DFT results

When Co2NiAl3 (space group P3m1) is calculated with EAM (force field), the frequency of the lowest Γ-point optical mode (negative values denote imaginary frequencies) is 101.3 cm^-1.

When Mn substituting for Co in La5Co2Sn (space group Fmmm) (1 in 8) is calculated with HSE06 (remark: doubtful: it includes the strain energy of another functional's geometry), the substitution energy is -1.9 eV.

When As substituting for Se in ZnGa2Se4 (space group P-42m) (1 in 16) is calculated with PBEsol, the substitution energy is 1.7 eV.

When a (010) surface slab of SrNiF$_{4}$ (~7 Å thick, indexed on the ordered crystal's axes, outermost F replaced by Cl) is calculated with PBEsol+DMFT, the largest long-lived d-shell local moment in the paramagnetic state is 1.913 μB and the largest instantaneous d-shell magnetic moment is 1.935 μB.

When a gallium atom occupying an aluminum lattice site ($\mathrm{Ga_{Al}}$) (13-fold site) in tetragonal Ti$_{2}$RuNi$_{2}$Al$_{5}$ (space group P4/mmm) (1 out of 20) is calculated with HSE06, the density of states within about 0.4 eV of the Fermi energy is 0.402 states/eV per atom.

When the tetragonal CaInN(100) surface (space group P4/nmm) (film thickness 10.9 Å) is calculated with r2SCAN, the surface energy per unit area is 0.9 J/m2.

When the tetragonal HgZn$_{4}$Te$_{5}$(100) surface (space group I$\bar{4}$m2) (film thickness 6.5 Å) is calculated with HSE06, the nearest-neighbor distance averaged over all atoms is 2.641 Å, the vertical distance between the film's topmost and bottommost nuclei is 4.949 Å and the minimum nearest-neighbour distance is 2.607 Å.

We ran MS-PBEl on tetragonal Cu$_{2}$SiTe$_{4}$ (space group I$\bar{4}$2m) and found that its formation energy per atom is 0.0 eV atom⁻¹.

When the monoclinic InAl$_{4}$As$_{3}$Sb$_{2}$(100) surface (space group C2) (film thickness 14.1 Å) is calculated with HSEsol, the E$_{vac}$ − E$_{VBM}$ is 5.4 eV.

We ran HSE12 on the tetragonal TiRh$_{5}$Zn$_{2}$(100) surface (space group I4/mmm) (film thickness 9.8 Å) and found that its density of states within about 0.2 eV of the Fermi energy is 0.421 states/eV per atom.

We ran r2SCAN on Hf3MnPd2 (space group P4mm) and found that its density of states within about 0.4 eV of the Fermi energy is 0.604 states/eV per atom, its DOS spin polarization near E$_{F}$ is -6.76 % and its maximum site-projected spin moment is 3.837 μB.

We ran PET-MAD-S 1.6 (machine-learned potential) on a neutral V_W center (site 1 of 2) in TiNbW₄N₆ (space group Pmm2, #25) (48-atom cell, chemical potentials of the pure elements) and found that its energy of formation is -1.7 eV.

We ran HSE06 on a cadmium atom occupying a scandium lattice site ($\mathrm{Cd_{Sc}}$) in rhombohedral ScBi$_{2}$InO$_{6}$ (space group R3) (x_Cd = 14.3%) (remark: doubtful: the run may have ended in a false, metastable or unconverged electronic or spin state) and found that its theoretical maximum bandgap in the neighbourhood of the Fermi energy is 3.874 eV, its theoretical HOMO-LUMO gap is 0.000 eV and its maximum site-projected spin moment is 0.081 μB.

When the (11-20) surface of IrAg2CuAl4 (space group P3m1) (4.2 Å film) is calculated with PET-OMat-S (machine-learned potential), the surface energy per unit area is 1.1 J/m2.

We ran optB88-vdW on Re substituting for Mo in TaMoIr2Co4 (space group Amm2) (1 in 4) (remark: doubtful: it includes the strain energy of another functional's geometry) and found that its substitution energy is 0.3 eV.

We ran r2SCAN on substitutional vanadium in hexagonal diamond Si (1 out of 36) (remark: doubtful: it includes the strain energy of another functional's geometry) and found that its substitution energy is 2.8 eV.